[r²SCAN] YNi₄As₂ (No. 136): width of hyperbolic range = 0.00 eV, mean interband ε2 from 800 to 2500 nm = 39
[r²SCAN] La₄NS₃Cl₃ (No. 186): bulk over shear modulus = 2.71, longitudinal sound speed = 4.36 km/s, transverse sound speed = 2.17 km/s, mean sound speed = 2.43 km/s, Debye temperature = 248 K, minimum lattice thermal conductivity = 0.57 W/(m K)
[r²SCAN] Sr₃Mg₂Al₇ (No. 166): states at the Fermi level per eV per atom of its element (Sr 4d) = 0.47, states at the Fermi level per eV per atom of its element (Al 3p) = 0.36
[r2SCAN shifted to the HSE06 gap with spin–orbit coupling] PbPtF₆ (No. 166): refractive index at 589 nm (across c) = 1.82, refractive index at 589 nm (along c) = 1.90
[r²SCAN] TiFePtZn (F-43m): volume = 14 Å³ per atom
[r²SCAN] Cu₃Au₈In₂ (No. 65): nearest neighbours (Cu–Au) = 2.66 Å, nearest neighbours (Cu–Cu) = 2.70 Å, nearest neighbours (Au–In) = 2.82 Å
[r²SCAN] Sr2Ag3InGa4 (P-4m2): absorption of a small sphere in water (400 to 700 nm) = 25 μm²/μm³, absorption of a small sphere in water (700 to 1350 nm) = 4.9 μm²/μm³
[r²SCAN] Na2LiNpO4 (P2/m): electron mass (along b) = 2.9 m_e
[r2SCAN+rVV10] ordered Mg₀.₂₅Cd₀.₂₅Zn₀.₅Te (No. 121): bulk over shear modulus = 2.58, longitudinal sound speed = 3.65 km/s, transverse sound speed = 1.84 km/s, mean sound speed = 2.07 km/s, Debye temperature = 196 K, minimum lattice thermal conductivity = 0.41 W/(m K)
[HSE06] TlRa₂SbO₆ (No. 225): calculated band gap = 0.8 eV
[r²SCAN] HfNbSi₂As₂ (No. 99): bulk modulus = 146 GPa
[r²SCAN] BaVSe₂S (No. 38): magnetisation = 0.096 T, spin polarisation at Fermi level = 93 %
[r²SCAN] BaAl₂Ge₂ (No. 139): field gradient Vzz (Ba) = -1.72 ×10²¹ V/m², field gradient's asymmetry (Ba) = 0.00, quadrupole coupling size (Ba) = 9.82 MHz, highest NQR line (Ba) = 4.91 MHz, field gradient Vzz (Al) = 0.03 ×10²¹ V/m², field gradient Vzz (Ge) = -0.02 ×10²¹ V/m²
[HSE06] Na2HgMnBr6 (R3): calculated band gap = 2.4 eV
[r2SCAN shifted to the HSE06 gap with spin–orbit coupling] CsPbYCl₆ (No. 149): refractive index at long wavelengths = 1.73, electronic permittivity = 2.98, refractive index at 589 nm = 1.77, birefringence at long wavelengths = 0.039, birefringence at 589 nm = 0.046, Abbe number = 25
[r²SCAN] Y₃ThP₄ (No. 65): daylight through a 10 nm film = 45 %, width of hyperbolic range = 0.00 eV, mean interband ε2 from 800 to 2500 nm = 0.70
[r2SCAN+U+rVV10 shifted to the HSE06 gap] KIn₂TiBr₆ (No. 2): calculated onset above band gap = 0.29 eV, onset of direct absorption at 10 per μm = 3.89 eV, direct absorption at 589 nm = 0.00 per μm, efficiency of an ideal solar cell 0.5 μm thick by direct absorption = 8.6 %
[r2SCAN+U] CuPdPuO₆ (No. 2): mean Bader charge (Cu) = 1.31 e, mean Bader charge (Pd) = 1.46 e, mean Bader charge (Pu) = 2.65 e, mean Bader charge (O) = -0.90 e
[r2SCAN+rVV10] Co2TaTe6 (C2/m): interband ε2 (3 eV) = 10, interband ε2 (5 eV) = 7.4
[r2SCAN+rVV10 shifted to the HSE06 gap] SrLaO2I (Cmcm): refractive index at long wavelengths = 1.99, electronic permittivity = 3.96, refractive index at 589 nm = 2.04, birefringence at long wavelengths = 0.089, birefringence at 589 nm = 0.099, Abbe number = 29
[HSE06] Eu₂(C₂O₄)(HPO₃)₂·4H₂O (No. 2): calculated band gap = 3.3 eV
[r2SCAN+rVV10] Cs₂KHgCl₅ (No. 36): formation energy = -1.8 eV per atom
[HSE06] Rb₃Mn₂Cl₇ (No. 139): calculated least direct gap = 5.60 eV
[HSE06] NaW₆CCl₁₈ (No. 1): calculated least direct gap = 1.07 eV